At the level of a collision-limit estimate on PBE0-D3(BJ) with Lindemann falloff, the gas-phase reaction CH2CCHNH2 → CH2CCH + NH2 (remark: not checked against measurements) shows a log10 of an upper bound on the rate constant in s⁻¹ (300 °C, in 100 Pa of N2) of -11.6.
According to a collision-limit estimate on PBE0-D3(BJ) with Lindemann falloff, the gas-phase reaction CH3CH2NH2 → C2H5 + NH2 (remark: not checked against measurements) has a log10 of an upper bound on the rate constant in s⁻¹ (300 °C, in 100 Pa of N2) of -12.6.